Computed values

- tetragonal PdNiSi2 [P4mm]: SevenNet-l3i5 (machine-learned potential) (remark: doubtful: it relaxed to a cell whose proportions differ from the given one's by over 8%) formation energy -0.45 eV/atom
- tetragonal Ta2Ni2Al [P4/mbm]: EAM (force field) (remark: without LO-TO splitting) highest zone-center phonon frequency 306 cm-1